Relaxed structures from a DFT study of an O vacancy near the interface of orthorhombic HfO2(100) on amorphous Al2O3

They can include metastable forms and reference structures, such as a clean host or a free molecule. Learned potentials proposed many of the starting structures, and made any amorphous part.

A periodic cell (Al108Hf100O361, charge -2), relaxed in HSE06:
569
Lattice="11.312 11.2991 0 -11.2096 11.2991 0 0 0 24.4026" pbc="T T T"
O -7.651 8.148 0.109
O 3.623 8.138 0.129
O -3.753 8.636 0.085
O -6.763 10.727 0.082
O 4.479 10.726 0.074
O 6.26 12.842 0.123
O -5.053 12.915 0.079
O 7.144 15.231 0.052
O -2.586 17.488 0.145
O 1.404 3.412 0.168
O -2.675 6.083 0.161
O 7.432 8.744 0.157
O 1.422 14.701 0.174
O -6.529 15.802 0.23
O 4.734 15.756 0.236
O -1.234 10.064 0.357
O 10.04 10.058 0.366
O -0.181 6.465 0.515
O -9.427 10.976 0.522
O 1.8 10.973 0.499
O -2.27 13.477 0.513
O 8.997 13.484 0.466
O -0.089 17.799 0.517
Hf 6.417 10.975 0.939
Hf -4.881 11.126 0.955
Hf 4.177 17.648 1.045
Hf -2.429 4.236 1.137
Hf 4.167 6.38 1.077
Hf -9.27 12.977 1.137
Hf 1.946 12.957 1.124
Hf -0.242 8.344 1.192
Hf -2.489 15.653 1.172
Hf -0.15 19.648 1.23
Hf 1.077 5.087 1.414
Hf 1.082 16.374 1.425
Hf -3.743 7.19 1.496
Hf -8.01 9.7 1.458
Hf 3.21 9.708 1.463
Hf -1.398 11.944 1.538
Hf 9.908 11.946 1.545
Hf 5.566 14.286 1.462
Hf -5.578 14.429 1.478
Hf -3.674 18.458 1.584
O -7.427 13.126 1.85
O 3.811 13.118 1.801
O -3.134 10.887 1.959
O 8.172 10.976 1.975
O -0.652 4.022 2.062
O 1.457 8.591 2.069
O -0.671 15.415 2.115
O 1.602 19.869 2.067
O -5.36 6.157 2.221
O -1.851 7.899 2.409
O 5.069 10.17 2.407
O -1.749 19.14 2.445
O 0.456 1.167 2.486
O 2.8 5.672 2.521
O 5.714 6.801 2.476
O -6.17 10.208 2.456
O 0.467 12.456 2.468
O 7.348 14.691 2.55
O 2.852 16.922 2.508
O -3.762 14.655 2.642
O -7.398 7.973 2.716
O 6.086 12.49 2.715
O -5.142 12.551 2.685
O 1.647 3.415 2.767
O -2.927 5.64 2.776
O 3.681 8.103 2.792
O -0.731 10.232 2.835
O 1.654 14.69 2.766
O -0.621 21.527 2.808
O 0.376 6.344 3.119
O -4.181 8.508 3.108
O 7.175 8.695 3.12
O -8.59 10.893 3.129
O 2.626 10.931 3.103
O 0.467 17.667 3.125
O 9.446 13.076 3.218
O 4.933 15.229 3.22
O -6.3 15.365 3.154
O -1.811 12.996 3.264
Hf -2.494 9.633 3.676
Hf 8.822 9.659 3.71
Hf 4.396 11.871 3.72
Hf -6.859 11.958 3.688
Hf -0.132 14.194 3.745
Hf -4.522 16.465 3.688
Hf -0.128 2.898 3.761
Hf -4.694 5.096 3.834
Hf 2.063 7.412 3.8
Hf 2.164 18.687 3.763
Hf 5.372 8.402 3.976
Hf -1.412 17.654 4.026
Hf 3.102 4.095 4.092
Hf -1.423 6.345 4.068
Hf -5.949 8.619 4.082
Hf -10.427 10.858 4.09
Hf 0.791 10.871 4.077
Hf 7.59 13.123 4.06
Hf -3.664 13.161 4.107
Hf 3.112 15.351 4.093
O -3.574 11.055 4.634
O -8.023 13.326 4.614
O 3.239 13.298 4.622
O -1.288 4.32 4.664
O -5.82 6.576 4.697
O 0.937 8.844 4.665
O 7.762 11.094 4.661
O -1.267 15.603 4.663
O 1.025 20.12 4.653
O 5.459 6.493 4.801
O 0.17 1.292 5.107
O 2.4 5.804 5.121
O -2.083 8.088 5.076
O 4.69 10.312 5.077
O -6.577 10.368 5.104
O 0.212 12.596 5.118
O 2.477 17.106 5.111
O -2.004 19.4 5.083
O 6.965 14.82 5.17
O -4.301 14.876 5.19
O -5.427 12.607 5.346
O -3.119 17.123 5.339
O 1.304 3.54 5.376
O -3.202 5.808 5.357
O 3.546 8.042 5.389
O -7.706 8.088 5.362
O -0.939 10.345 5.409
O 5.84 12.569 5.356
O 1.359 14.837 5.381
O -0.847 21.638 5.401
O -0.183 6.562 5.811
O -4.68 8.821 5.815
O 6.596 8.792 5.791
O 2.09 11.047 5.821
O -9.167 11.059 5.834
O 8.869 13.339 5.826
O 4.376 15.573 5.84
O -0.136 17.845 5.826
O -2.414 13.33 5.853
O -6.947 15.543 5.872
Hf 6.478 10.809 6.331
Hf -2.549 4.068 6.383
Hf 4.221 6.316 6.404
Hf -0.304 8.61 6.379
Hf -4.778 10.863 6.362
Hf -9.255 13.094 6.371
Hf 1.998 13.075 6.363
Hf -2.515 15.391 6.376
Hf 4.261 17.627 6.378
Hf -0.241 19.882 6.365
Hf 0.963 5.123 6.702
Hf -3.533 7.39 6.697
Hf 3.269 9.634 6.686
Hf -8.008 9.655 6.721
Hf -1.268 11.915 6.71
Hf 9.988 11.908 6.698
Hf 5.526 14.14 6.723
Hf -5.722 14.175 6.72
Hf 1.002 16.418 6.701
Hf -3.475 18.679 6.689
O -0.729 3.967 7.296
O -5.211 6.228 7.253
O 6.06 6.233 7.298
O 1.521 8.542 7.29
O -2.979 10.768 7.304
O 8.282 10.764 7.299
O -7.439 12.99 7.29
O 3.815 12.997 7.294
O -0.679 15.257 7.299
O 1.583 19.841 7.292
O 0.465 1.114 7.708
O 2.719 5.635 7.717
O -1.767 7.924 7.746
O 0.521 12.409 7.717
O 7.295 14.695 7.746
O 2.78 16.942 7.693
O -1.706 19.22 7.749
O -6.217 10.163 7.78
O 5.044 10.155 7.768
O -3.956 14.699 7.776
O 1.611 3.365 8.019
O -2.843 5.643 7.963
O -7.366 7.912 7.975
O 3.888 7.91 7.989
O -0.643 10.156 8
O -5.079 12.439 8.003
O 6.174 12.433 8.013
O 1.663 14.666 8.026
O -2.783 16.939 7.965
O -0.59 21.453 7.994
O 0.385 6.259 8.448
O -4.102 8.47 8.458
O 7.162 8.478 8.455
O -8.562 10.749 8.495
O 2.7 10.745 8.485
O -1.828 13.033 8.494
O 9.429 13.041 8.477
O -6.311 15.261 8.489
O 4.948 15.253 8.48
O 0.447 17.551 8.459
Hf -0.191 2.841 9.008
Hf -4.659 5.123 8.983
Hf 2.116 7.355 8.976
Hf -2.434 9.671 9.043
Hf 8.829 9.666 9.032
Hf -6.833 11.872 9.008
Hf 4.424 11.859 9.005
Hf -0.14 14.144 9.01
Hf -4.602 16.427 8.997
Hf 2.174 18.647 8.975
Hf 3.088 3.999 9.338
Hf -1.416 6.356 9.329
Hf -10.43 10.761 9.272
Hf 0.841 10.764 9.272
Hf 3.142 15.285 9.337
Hf -1.36 17.656 9.329
Hf -5.893 8.535 9.381
Hf 5.371 8.53 9.376
Hf -3.637 13.135 9.401
Hf 7.622 13.125 9.393
O -5.908 6.493 9.82
O 5.35 6.494 9.836
O 0.937 8.761 9.91
O 3.245 13.246 9.92
O -8.019 13.252 9.913
O 0.993 20.055 9.908
O -1.232 4.329 9.981
O -3.573 11.106 9.959
O 7.696 11.103 9.96
O -1.18 15.627 9.99
O 2.431 5.718 10.231
O 2.497 17.012 10.221
O 0.198 1.187 10.276
O 0.251 12.486 10.281
O 7.032 14.864 10.336
O -2 8.085 10.393
O -4.245 14.863 10.366
O -1.947 19.383 10.395
O -3.233 5.848 10.517
O -6.534 10.297 10.485
O 4.731 10.294 10.481
O -3.178 17.146 10.522
O -7.747 8.028 10.635
O 3.508 8.029 10.639
O -0.99 10.382 10.596
O 10.278 10.38 10.593
O 1.303 3.46 10.684
O -5.494 12.623 10.677
O 5.771 12.623 10.682
O 1.358 14.76 10.691
O -4.533 8.844 11.008
O 6.728 8.842 11.011
O -0.197 6.582 11.174
O -9.161 10.88 11.178
O 2.103 10.88 11.174
O -2.367 13.316 11.161
O 8.898 13.314 11.153
O -6.884 15.526 11.217
O 4.388 15.521 11.216
O -0.141 17.88 11.177
Hf -9.331 12.856 11.482
Hf 1.926 12.856 11.486
Hf -2.665 4.131 11.619
Hf 4.082 6.259 11.603
Hf -0.249 8.707 11.617
Hf -2.614 15.433 11.63
Hf 4.135 17.552 11.598
Hf -0.195 20.004 11.616
Hf -4.77 10.81 11.67
Hf 6.495 10.808 11.667
Hf 0.8 5.028 11.868
Hf -3.422 7.375 11.936
Hf 0.848 16.323 11.875
Hf -3.371 18.676 11.938
Hf -7.881 9.508 12.085
Hf 3.381 9.508 12.085
Hf -1.234 11.902 12.133
Hf 10.029 11.902 12.131
Hf -5.877 14.032 12.169
Hf 5.374 14.02 12.176
O -5.379 6.773 12.336
O 5.882 6.773 12.341
O -0.854 4.087 12.633
O -0.804 15.385 12.643
O 2.353 5.898 12.713
O -2.866 10.628 12.665
O 8.398 10.629 12.665
O -7.804 13.26 12.72
O 3.452 13.256 12.729
O 2.407 17.194 12.708
O 1.489 8.497 12.764
O 1.542 19.794 12.764
O 0.405 1.622 12.893
O 0.453 12.921 12.898
O 7.14 14.675 12.941
O -4.119 14.682 12.954
O -2.957 5.673 13.073
O -1.622 8.049 13.092
O -0.203 10.302 13.079
O -2.903 16.976 13.079
O -1.569 19.349 13.091
O -0.151 21.599 13.079
O -6.071 9.779 13.165
O 5.19 9.777 13.165
O -5.11 12.223 13.17
O 6.148 12.216 13.17
O -7.456 7.68 13.398
O 3.803 7.683 13.4
O -3.901 8.21 13.81
O 7.362 8.211 13.812
O -1.856 1.932 13.886
Al -0.326 2.948 13.917
O 1.366 3.854 13.872
Al -5.653 7.747 13.873
Al 5.608 7.752 13.874
O -8.409 10.4 13.873
O 2.851 10.404 13.871
O -1.808 13.232 13.897
Al -0.277 14.244 13.926
O 1.416 15.153 13.877
Al 2.1 7.134 14.018
Al -2.619 9.469 14.039
Al 8.647 9.469 14.038
Al 2.153 18.431 14.016
O -6.806 15.062 14.12
O 4.453 15.058 14.124
Al 1.184 9.876 14.161
Al -8.328 14.169 14.151
Al 2.929 14.168 14.158
Al 1.236 21.173 14.161
Al -3.309 14.004 14.34
Al 7.954 14 14.328
O 0.311 6.337 14.439
O 0.364 17.634 14.434
Al -3.597 5.696 14.715
Al -1.127 7.319 14.699
Al -3.546 17 14.721
Al -1.074 18.618 14.698
O -5.348 6.04 14.787
O 5.914 6.045 14.789
Al -4.842 11.629 14.795
Al 6.421 11.621 14.793
Al -7.065 9.91 14.973
Al 4.194 9.914 14.973
Al 4.46 5.132 15.182
O -3.515 10.509 15.223
O 7.749 10.504 15.223
Al 4.508 16.43 15.183
O 2.751 5.788 15.333
O 1.576 8.392 15.263
O 2.8 17.088 15.331
O 1.628 19.688 15.263
O -3.176 4.103 15.397
Al 0.971 4.932 15.374
O -1.266 9.011 15.36
O -3.13 15.407 15.408
Al 1.021 16.233 15.377
O -1.21 20.31 15.36
O -6.021 8.48 15.466
O 5.239 8.485 15.466
O -4.248 13.105 15.471
O 7.027 13.094 15.46
O -8.899 13.399 15.525
O 2.357 13.399 15.531
O -0.482 3.827 15.568
O -10.497 10.937 15.601
O 0.76 10.939 15.601
O -0.433 15.13 15.574
O -2.375 6.569 15.705
O -2.319 17.871 15.708
O -6.219 11.284 15.771
O 5.042 11.287 15.771
O -8.037 9.908 16.498
Al -0.298 9.923 16.55
O 3.218 9.916 16.496
Al -9.584 12.203 16.49
Al 1.677 12.2 16.494
Al -1.908 3.938 16.649
Al -0.242 21.219 16.552
Al -1.858 15.246 16.656
O 4.423 4.861 16.936
Al 2.202 8.614 16.919
Al -3.097 10.256 16.916
Al 8.169 10.256 16.917
O 4.468 16.159 16.938
Al 2.254 19.908 16.92
Al -5.178 8.104 16.974
Al 6.084 8.108 16.972
O 1.158 5.217 17.196
Al -3.918 13.283 17.163
Al 7.35 13.273 17.153
O 1.205 16.521 17.2
O -2.219 2.293 17.291
O -3.444 8.585 17.289
O 7.818 8.587 17.291
O -2.172 13.599 17.293
O -4.643 6.423 17.415
O -1.501 10.838 17.408
O 9.764 10.837 17.407
O -4.587 17.728 17.409
Al 2.909 5.649 17.452
Al -6.938 10.968 17.46
Al 4.321 10.97 17.46
Al 2.957 16.944 17.46
Al -2.735 6.847 17.629
Al -2.685 18.153 17.634
O 0.437 1.363 17.741
O 3.092 7.366 17.737
O -3.964 11.587 17.711
O 7.295 11.581 17.712
O 0.486 12.658 17.743
O 3.143 18.662 17.744
O 0.716 9.149 17.779
O -8.434 11.954 17.825
O 2.827 11.959 17.831
O 0.77 20.445 17.782
O -5.934 9.389 17.898
O 5.324 9.391 17.892
O -4.794 14.507 17.902
O 6.464 14.5 17.863
Al -5.301 16.144 17.903
Al 5.957 16.13 17.898
O -2.28 5.055 17.963
O -2.232 16.363 17.969
O -0.978 7.148 18.221
O -0.93 18.452 18.23
Al -1.176 12.447 18.258
Al 10.089 12.443 18.262
Al 0.207 5.849 18.561
Al 0.253 17.15 18.567
O -6.181 11.592 18.988
O 5.076 11.574 19.001
Al -9.582 12.403 19.142
Al 1.671 12.401 19.148
O 3.096 5.348 19.275
Al 0.037 8.327 19.273
O 3.145 16.639 19.282
Al 0.087 19.628 19.281
O 1.21 6.997 19.449
Al -4.346 11.42 19.427
Al 6.917 11.413 19.429
O 1.26 18.296 19.454
Al -6.272 9.209 19.587
Al 4.983 9.222 19.582
O 1.673 2.861 19.71
O -3.307 6.781 19.703
Al 3.048 7.24 19.735
O 1.714 14.156 19.72
O -5.39 16.245 19.665
O 5.872 16.216 19.661
O -3.266 18.093 19.717
Al 3.097 18.532 19.74
O -1.093 2.149 19.773
O -0.445 4.755 19.77
O -6.282 7.467 19.844
O 4.971 7.481 19.847
O -8.049 9.186 19.815
O 3.203 9.191 19.803
O -1.046 13.446 19.772
O -0.4 16.056 19.774
Al -2.253 5.138 19.944
O -10.735 11.155 19.941
O 0.517 11.152 19.947
O -2.429 11.511 19.91
O 8.841 11.513 19.906
Al -2.207 16.451 19.956
O -1.483 8.881 20.111
O -1.431 20.189 20.121
Al 3.046 3.89 20.221
Al 3.09 15.18 20.23
O -3.185 3.71 20.299
Al -4.98 6.436 20.326
O -4.851 9.996 20.334
O 6.423 9.98 20.332
O -4.418 12.926 20.345
O 6.845 12.923 20.337
O -6.782 14.128 20.285
O 4.479 14.124 20.316
O -3.132 15.013 20.297
Al 0.098 3.226 20.404
Al 6.273 6.459 20.354
Al -6.796 12.38 20.424
Al 4.459 12.373 20.432
Al 0.137 14.527 20.415
Al -4.969 14.677 20.44
O -8.475 11.867 20.489
O 2.778 11.863 20.491
Al 6.295 14.666 20.48
Al -1.049 10.558 20.637
Al 10.223 10.564 20.644
Al -2.636 13.302 20.618
Al 8.625 13.298 20.613
Al -9.21 10.22 20.725
Al 2.045 10.215 20.726
O 0.807 8.924 20.946
O 0.866 20.229 20.951
Al -2.39 7.678 21.131
Al -2.341 18.989 21.149
O -1.979 5.981 21.559
O -1.933 17.291 21.566
O 3.018 7.173 21.787
O 3.071 18.463 21.779
O 2.52 4.3 21.915
O -6.233 11.606 21.941
O 5.025 11.589 21.935
O 2.554 15.593 21.917
O -3.557 8.692 22.012
O 0.237 2.773 22.105
O -4.867 6.222 22.06
O 7.697 8.68 22.052
Al 6.303 10.247 22.089
Al -4.965 10.262 22.092
O 0.253 14.088 22.117
O -4.849 17.556 22.091
O -5.042 14.812 22.243
O 6.257 14.778 22.286
O 0.469 6.339 22.425
Al 0.276 8.093 22.388
O -8.489 10.079 22.397
O 2.769 10.071 22.394
O -1.027 10.554 22.381
O 10.266 10.577 22.387
O -2.508 13.366 22.384
O 8.77 13.361 22.376
O 0.516 17.653 22.426
Al 0.33 19.406 22.398
O -5.988 8.858 22.522
Al 2.13 5.901 22.642
O 5.278 8.854 22.552
Al 2.17 17.196 22.633
Al -7.686 8.531 22.791
Al 3.58 8.534 22.807
Al 1.804 2.995 22.909
O -1.435 7.976 22.875
Al 1.823 14.291 22.911
O -1.378 19.307 22.865
Al -4.697 7.746 23.092
Al 3.677 11.45 23.099
Al -7.576 11.451 23.104
Al 6.571 7.758 23.172
Al -1.237 5.992 23.289
O 7.418 10.866 23.336
Al -3.981 13.765 23.33
Al -1.193 17.305 23.301
Al -1.101 2.478 23.395
Al -2.463 9.563 23.385
Al 8.797 9.568 23.4
O -3.875 10.842 23.383
O -8.466 12.92 23.393
O 2.776 12.918 23.377
Al 7.334 13.745 23.405
Al -1.09 13.813 23.447
Al 6.082 16.243 23.4
Al -5.182 16.267 23.392
O -1.252 4.222 23.765
O 0.806 8.931 23.803
Al 0.243 10.675 23.788
O -1.217 15.555 23.792
O 0.873 20.233 23.819
Al 0.312 21.968 23.793
O -0.141 1.121 24.211
O -0.106 12.423 24.204
O -5.375 6.653 24.308
O 2.42 5.84 24.363
O 5.944 6.611 24.383
O -4.098 15.214 24.384
O 2.475 17.113 24.35
